With PBEsol on rescaled r²SCAN geometries, we obtain for (100) cleavage through a layer of substitutional Ir on Cu sites in cubic Cu [Fm-3m] (iridium sheet concentration 3.92/nm², equivalent to 1 in every 4 primitive planar cells, neutral supercell, split at an interlayer distance of 1.79 Å) (remark: the same calculation in r2SCAN missed its lab check) a change in the relaxed work of separation per Ir atom (its segregation energy from the crystal to the new surface, negative if it embrittles) of 0.64 eV and a relative change in the relaxed work of separation (from the pure crystal's) of 11.1 %.